First-principles data

Li1 O4 V2 (P21/m) by DFT-PBE => shortest distance from V to another atom 1.941 Å